Calculated properties

r2SCAN+rVV10 gives D022 Mn₃Ge (remark: not the ground state) a density of states within about 0.2 eV of the Fermi level of 0.620 states/eV per atom, a mean Fermi velocity of 3.957 10⁵ m/s, a spin polarisation near the Fermi level of -32.21 % and a largest spin moment on one atom of 3.521 μB. When Mn3Ge (I4/mmm) is measured, the ordered moment is 1.7 μB (D0_22, for Mn, 298 K, composition Mn3.4Ge, site II, alternative solution).
MACE-MPA-0 (machine-learned potential) predicts that Pd₂AuSn (space group Fm-3m, cubic) has a volume of 17.4 Å³ per atom.
GGA-PBEsol predicts that Ag₃Y₆Al₂In (space group Immm, orthorhombic) (lattice fixed to that of Mg₃Y₆Al₂In) has a lowest optical phonon at the zone centre (negative if imaginary) of 25.59 cm⁻¹.
r2SCAN0 predicts that Sr2CdSe3 (space group Immm) has a volume of 28.0 Å³ per atom.